Simulation summary

When an Ag atom occupying a Cu lattice site (site 1 of 3) in Cu₅Co₃Ru₂ (P6̄m2, hexagonal) (20% Ag substitution) is calculated with PBEsol+DMFT, the largest long-lived d-shell local moment in the paramagnetic state is 0.600 Bohr magnetons and the max. instantaneous d moment is 1.584 Bohr magnetons.